Ta2BSe2 (R-3m, #166) by r²SCAN+rVV10 -> formation energy -0.78 eV per atom
AuAl (Pnma) by LDA -> formation energy -0.46 eV per atom [measured: AuAl (phase not stated): formation enthalpy = -77.4 kJ/mol (assumed ordered)]
molybdenum(III) oxide (Mo2O3) (Pbcn, #60) by r²SCAN+U -> formation energy -1.91 eV per atom
Ti5O7N2 (C2/m, #12) by HSE06 -> formation energy -2.76 eV per atom
MgPH (P4_2/mbc, #135) by HSE06 -> formation energy -0.41 eV per atom
Ag2HgGeTe3S (Cm, #8) by r²SCAN+rVV10 -> formation energy -0.12 eV per atom
RuW2Se4 (P-1, #2) by r²SCAN+rVV10 -> formation energy -0.53 eV per atom
scheelite lanthanum niobate by r²SCAN+rVV10 -> formation energy -3.47 eV per atom
sodium orthovanadate (Na3VO4) (I-42m, #121) by r²SCAN -> formation energy -2.34 eV per atom [measured: Na3VO4 (phase not stated): formation enthalpy = -420 kcal/mol (298 K)]
Hf2V3N5 (C2/m, #12) by r²SCAN -> formation energy -1.56 eV per atom
Cs2Cd2O3 (C2/m, #12) by r²SCANh -> formation energy -1.23 eV per atom
ZnSc3GaAl2O10 (P2/m) by r²SCAN -> formation energy -3.16 eV per atom